{"formula": "CuAl5Se8", "sg": "#5", "xc": "r2SCAN meta-GGA", "average QTAIM atomic volume of Cu [Å^3]": 15.3, "average QTAIM atomic volume of Al [Å^3]": 6.4, "average QTAIM atomic volume of Se [Å^3]": 35.9}
{"formula": "BaCu4Se4", "sg": "#87", "xc": "r2SCAN meta-GGA", "average QTAIM atomic volume of Ba [Å^3]": 27.1, "average QTAIM atomic volume of Cu [Å^3]": 13.1, "average QTAIM atomic volume of Se [Å^3]": 28.9}
{"formula": "Na2AuSn3", "sg": "#194", "xc": "r2SCAN meta-GGA", "average QTAIM atomic volume of Na [Å^3]": 9.9, "average QTAIM atomic volume of Au [Å^3]": 32.7, "average QTAIM atomic volume of Sn [Å^3]": 33.6}
{"formula": "Pd7AgAu4", "sg": "#2", "xc": "r2SCAN meta-GGA", "average QTAIM atomic volume of Pd [Å^3]": 15.3, "average QTAIM atomic volume of Ag [Å^3]": 15.0, "average QTAIM atomic volume of Au [Å^3]": 17.2}
{"formula": "ErNiSi3", "sg": "Cmmm", "xc": "r2SCAN meta-GGA", "average QTAIM atomic volume of Er [Å^3]": 14.8, "average QTAIM atomic volume of Ni [Å^3]": 14.6, "average QTAIM atomic volume of Si [Å^3]": 16.7}
{"formula": "Cu2As", "sg": "#129", "xc": "r2SCAN meta-GGA", "average QTAIM atomic volume of Cu [Å^3]": 11.6, "average QTAIM atomic volume of As [Å^3]": 18.8}
{"formula": "Mg2Pd3Ag", "sg": "#164", "xc": "r2SCAN meta-GGA", "average QTAIM atomic volume of Mg [Å^3]": 5.5, "average QTAIM atomic volume of Pd [Å^3]": 22.1, "average QTAIM atomic volume of Ag [Å^3]": 17.2}
{"formula": "NbCrMnGa", "sg": "#216", "xc": "r2SCAN meta-GGA", "average QTAIM atomic volume of Nb [Å^3]": 15.0, "average QTAIM atomic volume of Cr [Å^3]": 12.2, "average QTAIM atomic volume of Mn [Å^3]": 13.3, "average QTAIM atomic volume of Ga [Å^3]": 14.7}